Calculated properties

Mn_Si in diamond cubic silicon (space group Fd-3m, cubic) (charge 0, spin 3/2, about C3v symmetry, nucleus: Si with 4 Si at 2.35 to 2.37 Å, 3.84 Å from the atom with the most spin, mean of 6 alike) was studied in r²SCAN on HSE06 geometries (remark: may be spin-contaminated; the isotropic part lacks core polarization), where its ²⁹Si Fermi contact term equals -3.44 MHz and its ²⁹Si anisotropic HFCC A_aniso (A∥ = A_iso + 2A_aniso) equals 0.28 MHz.
Butylphosphonic acid adsorbed on wurtzite CoO(0001) with 5.7 bridging OH per nm² (a model of cobalt's native oxide) (1.40 nm² cell) was studied in optB88-vdW//r²SCAN+rVV10 (remark: not checked against measurements; this method nearly closes the oxide's gap), where its energy change on adsorption of the intact molecule (negative if bound) equals -1.98 eV.
adsorbed atomic Ti on Si/Ti-terminated TiSi₂(130) (C49 structure) (unreconstructed surface, lowest-energy termination) was studied in DFT-PBEsol (remark: the same calculation in r2SCAN missed its lab check on pure metals' adatoms; its lowest form is Ti on Si's site plus Si adatom; a lower path may exist; may include the magnetism of the slab's underside; uses lower magnetic states in which it wasn't relaxed; this ideal face wouldn't be stable in equilibrium), where its migration energy E_m for motion along [001] equals 1.38 eV, its E_a of diffusion ∥ [001], formation energy included, stoichiometric crystal at 300 °C equals 2.92 eV, its transition-state energy relative to the unreconstructed defect for migration along [001] equals 0.95 eV, its E_m⊥, migration barrier perpendicular to the [001] direction equals 2.02 eV, its diffusion activation energy normal to [001], including the defect formation energy, for the stoichiometric crystal at 300 °C equals 3.56 eV and its transition-state energy above the lowest-lying metastable state on the migration path across [001] equals 1.59 eV.
a Ge dangling bond backed by two Si and one Ge near the interface of SiO₂ on relaxed Si₀.₅Ge₀.₅(001) (0.9 Å into the Si0.5Ge0.5 from interface 1, total charge 0, reaction: Ge• + H2 → Ge-H + H) was studied in HISS (remark: one path at one site in one model; the released atom ends up bonded, not free; the same calculation in HSE06 missed its lab check), where its initial-state energy on the reaction path, measured from the bare neutral dangling bond and isolated H₂ equals 0.03 eV, its relative energy of the transition state (zero: separated neutral dangling bond and H₂ gas molecule) equals 1.38 eV, its final-state energy relative to the isolated neutral dangling bond and gas-phase H₂ equals 0.12 eV and its reaction energy for infinitely separated reactants and products equals 1.19 eV.
the gas-phase dissociative ionization e⁻ + AsHMe2 → AsHMe⁺ + CH3 + 2 e⁻ was studied in CCSD(T)//ωB97X-D3(BJ) (remark: not checked against measurements), where its 0 K thermochemical threshold energy equals 11.18 eV.
Sr-Zr co-doped wurtzite AlN with 12.5% Sr and 12.5% Zr on the cation sites (fully relaxed Al₃₆Sr₆Zr₆N₄₈ supercell, one special quasi-random structure) was studied in DFT (LDA) (remark: the same calculation in r2SCAN+rVV10 missed its lab check), where its k_t^2 equals 8.2 %.
Within r²SCAN ΔSCF on r²SCAN+rVV10 geometries, a surface Co atom (bonded to H and 9 Co, and to S of the adsorbate; 0.2 Å above the adsorbate-free surface's top heavy atom) beside reacted MeSH (split into CH3S (on Co) and H (on Co)) on clean Co(0001) (adsorbate coverage of 1.19 per nm²) (remark: its lab check passed, but had no case like this; other products may be lower; about the mean of a spin-split line) is found to have a Co 2p3/2 binding energy shift relative to the substrate peak of -0.10 eV, an initial-state contribution to the substrate-referenced cobalt 2p3/2 binding-energy shift of -0.13 eV and a final-state contribution to the Co 2p3/2 core-level shift relative to the substrate peak of 0.03 eV.
N interstitial migration in orthorhombic iridium monosilicide (space group Pnma, orthorhombic) was studied in RPBE on rescaled r²SCAN geometries (remark: not checked against measurements; reaching this path from the most stable site may cost more), where its classical migration barrier in the [010] direction (no zero-point correction) equals 1.12 eV and its energy barrier for [010] diffusion with zero-point vibrational energy from r2SCAN equals 1.08 eV.
cleavage of bromine from surface-bound SiBrI₃, with SiI₃ and Br both staying adsorbed, on TaSi₂(10-12) terminated by silicon was studied in r²SCAN+rVV10//rev-vdW-DF2 (remark: the same calculation in rev-vdW-DF2 missed its lab check; further bonds break past the saddle), where its E_a from the adsorbed reactant equals 0.18 eV and its transition-state energy referenced to the vapour-phase reactant equals -0.54 eV.
the removal of one bromine atom from an isolated ZrOBr molecule to leave ZrO was studied in PBE0-D3(BJ)//ωB97X-D3(BJ) (remark: not checked against measurements; a ground state's spin is unsure), where its ΔE_diss(0 K) equals 4.26 eV.
Within LC-ωPBE-D3(BJ)/SMD//B3LYP-D4, the breaking of the Hf-O bond in a cluster model of HfO₂, Hf(OH)₃-OHf(OH)₃, on reaction with HF₂⁻ in the aqueous phase (2 additional explicit water molecules, 1 M etchant, pathway in which the metal first binds the incoming group) (remark: this method missed its lab check; the metal has fewer neighbors than in many solids, so may react far more easily than its film; the metal may hold too few waters; ωB97M-V's barriers on metals are below measured ones; forms with a further bridge, which can be much lower, were left out) is found to have a maximum Gibbs energy rise from the reactants or any minimum to a later transition state at 25 °C of 64.4 kJ/mol and a log10 of the Eyring rate constant per bond (s⁻¹) at 25 °C and 1 M etchant of 1.5.
Within r²SCAN+rVV10, polar orthorhombic ZrO₂ with Ti substituting for 6.25% of the cations ((111) film with ε_xx = ε_yy = 0% in the film plane, one Zr₃₀Ti₂O₆₄ SQS supercell, homogeneous reversal via space group Pbcm, O atoms traversing the cation planes) is found to have a mean distance moved by the anions relative to the cations of 0.708 Å and an effective anion charge averaged over the switching path of -2.02 e.